DFT results

Crystal  Space group  System  Theory  Remark  Substitution energy [eV]
matlockite-type BaFI  -  Br dopant on an I site, sublattice concentration 1/8  SevenNet-l3i5+D3(BJ) (machine-learned potential)  -  -0.47
W3MoS5Se3  Cm, monoclinic  Bi dopant on a Se site (site 1 of 3), sublattice concentration 1/6  r2SCAN+rVV10  doubtful: it includes the strain energy of another functional's geometry  2.48